DFT results

| Crystal | Space group | System | Method | Remark | Result |
|---|---|---|---|---|---|
| zircon-type hafnium silicate | - | P_Si-La_Hf, charge -2, C1 symmetry, atom: the defect's P, with 3 O and 1 Si as neighbours | HSE06 at r2SCAN's lattice | - | Einstein wavenumber ν̃_E in the stiffest direction with the remaining atoms held fixed 755 cm⁻¹ |
| cubic yttrium oxide | Ia-3 | Va_Y-Sc_Y, ground-state configuration along the migration path | PBEsol | a rival form or path lies close; not checked against measurements | lowest principal elastic dipole moment at charge -3 and EF = Ev (positive sign: defect expands the lattice) 0.9 eV; elastic dipole P_mid (intermediate eigenvalue, positive for outward expansion of the crystal), charge -3, EF = VBM 2.6 eV; maximum principal elastic dipole, charge -3, EF − E_VBM = 0 (positive for expansion) 11.9 eV |
| a-InGaZnO (In:Ga:Zn = 3:2:1) | - | O atom (bonded to 2 In, 1 Ga and 1 Zn; to 3 In and 1 Ga without the defect; 2.39 Å from the defect) at interstitial H (charge -1; as H on metal; nearest metals In at 1.9 Å, In at 2.2 Å, In at 2.7 Å, In at 2.8 Å and Ga at 2.9 Å) | r2SCAN | such values missed their lab check; a learned potential made the glass; usually not the lowest form at this charge | C_Q(¹⁷O) 3.40 MHz; asymmetry ηQ of the quadrupole coupling tensor 0.79 |
| aqueous F⁻ attack on cluster-modeled low-k organosilicate (Si(CH3)(OH)2-OSiH3) with Si-O bond rupture | - | associative pathway, 2 additional explicit waters, etchant concentration 1 mol/L | ωB97M-V/C-PCM//B3LYP-D4 | this method missed its lab check | Gibbs free energy barrier at 25 °C (largest rise from the reactants or any preceding minimum) 47.8 kJ/mol; log10 of the Eyring rate constant per bond (s⁻¹) at 25 °C and 1 M etchant 4.4 |